Q: What does LAK on r²SCAN geometries give for an O atom (bonded to 1 In and 3 Zn; 3.87 Å from the defect) at interstitial H (charge -1; as a hydroxyl; nearest metals Zn at 2.4 Å, Zn at 2.4 Å, In at 2.6 Å, In at 2.7 Å and Zn at 2.7 Å) in amorphous In-Zn mixed oxide with a molar In-to-Zn ratio of 1:2 (remark: such values missed their lab check; a learned potential made the glass; it may ionize in a larger cell; metals trap two of the electrons, and in HSE06 such forms are almost never as stable as charge +1; includes a lasting rearrangement of the glass)?
A: The nuclear quadrupole coupling constant C_Q of ¹⁷O is -3.80 MHz.

Task: estimate the HSE06 on r²SCAN geometries result for an O atom (bonded to 2 In and 1 Zn; 3.61 Å from the defect) at an O vacancy with one H 2.6 Å away (charge -1; as H on metal; the missing O was bonded to 2 In and 1 Zn; the metals nearest to the vacant site are In at 1.5 Å, In at 1.9 Å, Zn at 3.3 Å, Zn at 3.4 Å and Zn at 3.5 Å) in low-density a-InGaZnO4 (ρ = 5.53 g/cm³) (remark: such values missed their lab check; a learned potential made the glass; the structure isn't a minimum in HSE06; metals trap two of the electrons, and in HSE06 such forms are almost never as stable as charge +1).
Answer: nuclear quadrupole coupling constant C_Q of ¹⁷O 5.55 MHz

Q: What does r2SCAN meta-GGA give for an O atom (bonded to 1 In and 2 Ga; 3.16 Å from the defect) at interstitial H (charge +1; as a hydroxyl; nearest metals Ga at 2.4 Å, Ga at 2.8 Å, Ga at 2.8 Å, Zn at 2.8 Å and Ga at 2.9 Å) in amorphous In-Ga-Zn oxide (In:Ga:Zn = 1:2:1) (remark: such values missed their lab check; a learned potential made the glass; includes a lasting rearrangement of the glass)?
A: The nuclear quadrupole coupling constant C_Q of ¹⁷O is 5.79 MHz and the electric-field-gradient (EFG) asymmetry η is 0.35.

Task: estimate the r²SCAN+rVV10 result for the reaction O-H* + O-SnBr3* → (O)2SnBr2* + HBr (later ligand exchange; following O-H* + SnBr4 → O-SnBr3* + HBr; the grafted Sn is bonded to one O and one OH of the surface) on hydroxylated rutile SnO2(110) with 4.7 terminal OH and 4.7 μ-OH per nm² (lateral cell area of 1.29 nm²) (remark: sensitive to the slab's thickness).
Answer: q_B(reacting O, TS) -1.26 e, q_B(reacting H, TS) 0.17 e, q_B(reacting Sn, TS) 2.11 e and q_B(reacting Br, TS) -0.16 e

Task: estimate the HSE06-D3(BJ)//r²SCAN+rVV10 result for the ligand transfer F* + TiCl4 → Cl* + TiFCl3, which hands Cl to a top Mg atom (originally bonded to 5 F) on MgF2(110) surface (A = 1.58 nm² per surface cell) (remark: not checked against measurements; the ligand ends on another atom).
Answer: E_rxn, isolated reactants to isolated products 0.08 eV

Task: estimate the LC-ωPBE-D3(BJ)/SMD//B3LYP-D4 result for the aqueous cleavage of the Si-O bond of Si(OH)3-OGa(OH)2(H2O) (a cluster model of a silicate of Ga) by H3PO4 (3 further explicit waters, etchant at 1 mol/L, associative path) (remark: this method missed its lab check; the metal has fewer neighbors than in many solids, so may react far more easily than its film; the metal may hold too few waters; forms with a further bridge, which can be much lower, were left out).
Answer: activation free energy at 25 °C (largest rise from the reactants or any earlier minimum) 61.8 kJ/mol and log10 of the reaction rate per bond in 1/s from the Eyring equation at 25 °C with 1 M etchant 2.0

Q: What does transition-state theory on r²SCAN+rVV10 give for the reaction Si-N + H2S → Si-SH + H-N of one molecule with one Si-N bond in amorphous Si40O40N18C10H14 cell representing SiOCN with 11 at.% H (for a representative 1.74 Å Si–N bond, attacked Si coordinated by 3 O and 1 N, leaving N by 1 H and 2 Si at 107° and 139° to the bond) (remark: not checked against measurements; the glass is a bond-switching model; may be several orders of magnitude too high; the attacked bond doesn't fully break; no tunnelling or back reaction)?
A: The log10(k/s⁻¹) at 25 °C, with the molecule already next to the bond is -32.1 and the log10 of the reaction rate per bond in s⁻¹ at 25 °C, in equilibrium with the gas at 1 bar is -33.1.

Q: What does DFT (PBEsol) give for a single Ni atom adsorbed at the B step edge (triangular microfacet) of Pd(111)?
A: The first-neighbour Pd distance at the step foot is 2.37 Å, the Bader net atomic charge at the bottom of the step is 0.27 e and the absolute Hirshfeld spin moment at the foot of the step is 0.95 μ_B.